Computed values

formula; space group; measured; functional; remark; heat of formation [eV/atom]
Cs2Pt; Fm-3m; -; LDA; -; -0.01
MgCdZnSe3; R3m; -; SevenNet-l3i5+D3(BJ) (machine-learned potential); -; -0.79
AgGeP; R3m; -; SOGGA; -; 0.07
AuCuIn2O4; P-6m2; -; r2SCAN; -; -1.25
Y2GeC; R-3m; -; r2SCAN; -; -0.63
Rb2PdH4; P4_2/mnm; -; MACE-MPA-0 (machine-learned potential); -; -0.35
GaAs; P4_2/mnm; GaAs (F-43m): formation enthalpy = -17 kcal/mol (298 K); LDA; -; -0.23
C2CuN2S2; P2_1/c; -; HSE06+D3(BJ); -; 0.27
HfScZnGa; F-43m; -; LDA; -; -0.44
BaRhGe3; I4mm; -; WC; doubtful: it includes the strain energy of another functional's geometry; -0.62
Cd4ZnS3Se2; Imm2; -; r2SCAN; -; -0.81
HfZrAu2; P4mm; -; MACE-MPA-0 (machine-learned potential); -; -0.52